Computed values

[hybrid DFT (HSE06)] VSn3 (space group I4/mmm): lowest optical phonon at the zone centre (negative if imaginary) = 72.48 cm⁻¹
[PET-MAD-S 1.6 (machine-learned potential)] tetragonal InY2Ag (space group No. 123): lowest optical phonon at the zone centre (negative if imaginary) = 79.23 cm⁻¹